First-principles data

crystal  system  method  remark  result
MoCl* dissociation to Mo* and Cl* on Mo(110) at a preadsorbed B coverage of 23.2 nm⁻²  supercell area of 1.12 nm²  RPBE//rev-vdW-DF2  this method puts whole depositions too far uphill  ΔE_rxn (species adsorbed separately) 1.58 eV
free-standing ML InSe containing one (CH)_Se center  -  rev-vdW-DF2  not checked against measurements  formation energy when neutral (from graphite, H2 gas and solid Se) 3.43 eV